Calculated properties

Compound  Symmetry  Theory  Remark  Mixing energy relative to Pt₃Al and Pd₃Al in the Pm-3m structure [meV per atom]
tetragonal Pd₅PtAl₂  No. 139  MACE-MPA-0 (machine-learned potential)  doubtful: the cell and its end members may not have kept one structure  -7.946